{"formula": "a single H adatom on Ni(100)", "xc": "RPBE", "shortest interatomic distance to Ni at the equilibrium adsorption site (lowest in energy) [Å]": 1.86, "h_ad at the global-minimum site (zero at the clean surface's outermost atom) [Å]": 0.61, "net atomic charge from Bader analysis at the most stable site [e]": -0.27, "adatom local spin magnetic moment, magnitude, by Hirshfeld analysis at the energetically most favourable site [μ_B]": 0.01}